Simulation summary

| Formula | System | Functional | Remark | Free-surface segregation energy from a substitutional site in bulk Ir (negative if bound) (solute left where the cleavage finds it) [eV] |
|---|---|---|---|---|
| Ge at the Σ5 (310)[001] symmetric tilt grain boundary in fcc Ir | one solute atom per 0.94 nm² | r²SCAN | not checked against measurements | -1.47 |